We ran detailed balance with unit sticking on RPBE//rev-vdW-DF2 on CO/Mo(321) (remark: the same calculation in rev-vdW-DF2 missed its lab check on binding energies) and found that its log10(kd/s⁻¹) for desorption at 200 °C is -0.5, its log10(kd/s⁻¹) for desorption at 300 °C is 2.4 and its log10(kd/s⁻¹) for desorption at 400 °C is 4.4.
When CH3CHNCH3 adsorbed on the Al/Ni-terminated NiAl(110) surface is calculated with detailed balance with unit sticking on optB88-vdW//rev-vdW-DF2 (remark: the same calculation in rev-vdW-DF2 missed its lab check on binding energies), the log10(kd/s⁻¹) for desorption at 200 °C is 6.0, the log10(kd/s⁻¹) for desorption at 300 °C is 7.7 and the log10(kd/s⁻¹) for desorption at 400 °C is 8.9.
When NH3 adsorbed on Si-terminated PtSi(011) (axes b < a < c) is calculated with detailed balance with unit sticking on optB88-vdW//rev-vdW-DF2 (remark: the same calculation in rev-vdW-DF2 missed its lab check on binding energies), the log10(kd/s⁻¹) for desorption at 200 °C is 4.6, the log10(kd/s⁻¹) for desorption at 300 °C is 6.5 and the log10(kd/s⁻¹) for desorption at 400 °C is 7.8.
We ran detailed balance with unit sticking on r²SCAN+rVV10//rev-vdW-DF2 on PH3/Ru(0001) (remark: the same calculation in rev-vdW-DF2 missed its lab check on binding energies; some starts fell apart, so it may be short-lived) and found that its log10(kd/s⁻¹) for desorption at 200 °C is -3.4, its log10(kd/s⁻¹) for desorption at 300 °C is -0.2 and its log10(kd/s⁻¹) for desorption at 400 °C is 2.0.
When SiF(CH3)3/W(110) is calculated with detailed balance with unit sticking on rev-vdW-DF2 (remark: this method missed its lab check on binding energies), the log10(kd/s⁻¹) for desorption at 200 °C is 10.8, the log10(kd/s⁻¹) for desorption at 300 °C is 11.6 and the log10(kd/s⁻¹) for desorption at 400 °C is 12.2.
We ran detailed balance with unit sticking on rev-vdW-DF2 on SiCl3CH3 adsorbed on the Ni/Si-terminated NiSi(111) surface (remark: this method missed its lab check on binding energies) and found that its log10(kd/s⁻¹) for desorption at 200 °C is 11.9, its log10(kd/s⁻¹) for desorption at 300 °C is 12.5 and its log10(kd/s⁻¹) for desorption at 400 °C is 13.0.
We ran detailed balance with unit sticking on rev-vdW-DF2 on CH2CO/Rh(111) (remark: this method missed its lab check on binding energies) and found that its log10(kd/s⁻¹) for desorption at 200 °C is -0.5, its log10(kd/s⁻¹) for desorption at 300 °C is 2.7 and its log10(kd/s⁻¹) for desorption at 400 °C is 4.9.
We ran detailed balance with unit sticking on optB88-vdW//rev-vdW-DF2 on AlH2Cp adsorbed on Al-terminated θ-CuAl2(001) (remark: the same calculation in rev-vdW-DF2 missed its lab check on binding energies) and found that its log10(kd/s⁻¹) for desorption at 200 °C is -0.6, its log10(kd/s⁻¹) for desorption at 300 °C is 2.5 and its log10(kd/s⁻¹) for desorption at 400 °C is 4.6.